* Rh [Fm-3m], free-standing 1.14 nm thick (100) film, 6 atomic layers, with 6.9 H atoms/nm² adsorbed in an ordered layer on the top face, 300 K, current along [001]: DFT (r2SCAN) (remark: not checked against measurements) ballistic-limit G/W (chemical potential shift Δμ = -0.2 eV) 23.2 G₀/nm, ballistic-limit G/W (chemical potential shift Δμ = -0.1 eV) 22.0 G₀/nm, ballistic-limit G/W (chemical potential shift Δμ = +0.1 eV) 21.8 G₀/nm, ballistic-limit G/W (chemical potential shift Δμ = +0.2 eV) 22.5 G₀/nm
* Au [Fm-3m], free-standing 1.75 nm thick (110) film, 12 atomic layers, 300 K, current along [001]: PBEsol + non-self-consistent spin-orbit coupling on rescaled r²SCAN geometries (remark: not checked against measurements) ballistic-limit G/W (chemical potential shift Δμ = -0.2 eV) 15.5 G₀/nm, ballistic-limit G/W (chemical potential shift Δμ = -0.1 eV) 15.6 G₀/nm, ballistic-limit G/W (chemical potential shift Δμ = +0.1 eV) 16.0 G₀/nm, ballistic-limit G/W (chemical potential shift Δμ = +0.2 eV) 16.3 G₀/nm
* TaN [No. 187], freestanding 0.72-nm-thick (0001)-oriented thin film, 5 atomic layers, both faces Ta-terminated, 300 K, current along [11-20]: PBEsol + non-self-consistent spin-orbit coupling on rescaled r²SCAN geometries (remark: not checked against measurements; functionals differ widely on its moments) Sharvin conductance per unit width 8.16 G₀/nm, Sharvin conductance per unit area 0.880 ×10¹⁵ S/m², ratio of ballistic conductance per cross-sectional area to that of the bulk 46.3, σ/σ_bulk (same constant τ) 45.1
* CuAl2 [I4/mcm], free-standing 0.57 nm thick (110) film, 5 atomic layers, both faces Al-terminated and cut 1.35 Å above the next Al layer, with 4.9 Cl atoms/nm² adsorbed in an ordered layer on the top face, 300 K, current along [001]: DFT (r2SCAN) (remark: not checked against measurements) ballistic-limit G/W (chemical potential shift Δμ = -0.2 eV) 3.03 G₀/nm, ballistic-limit G/W (chemical potential shift Δμ = -0.1 eV) 3.93 G₀/nm, ballistic-limit G/W (chemical potential shift Δμ = +0.1 eV) 4.17 G₀/nm, ballistic-limit G/W (chemical potential shift Δμ = +0.2 eV) 3.37 G₀/nm